[HSE06+D3(BJ)] Hf3VS8 (P2/m), Ta substituting for Hf (site 1 of 3), 1 in 6: substitution energy = 2.06 eV
[DFT (PBEsol)] Ga6NP3As2 (Pm), Zn substituting for Ga (site 5 of 6), 1 in 12: substitution energy = 0.37 eV
[BEEF-vdW] Fe4CoAl5 (P4/mmm), Au(Co), 1 in 4 (remark: doubtful: it includes the strain energy of another functional's geometry): substitution energy = 0.89 eV
[HSE06 hybrid DFT] Pb7S4Se3 (C2/m), Cl(Se) (site 2 of 2), 1 in 9: substitution energy = -0.15 eV
[PET-OMAD-S (machine-learned potential)] Pt3Ag4 (R3), Au(Ag) (site 1 of 2), 1 in 16: substitution energy = -0.04 eV
[r²SCAN+D3(BJ)] ScSbTe (I4/mmm), Se(Te), 1 in 10: substitution energy = -0.49 eV
[rVV10] cinnabar-type mercuric oxide, Ge(Hg), 1 in 12: substitution energy = -2.18 eV
[DFT (PBEsol)] B1 yttrium nitride, Sr(Y), 1 in 27: substitution energy = 3.54 eV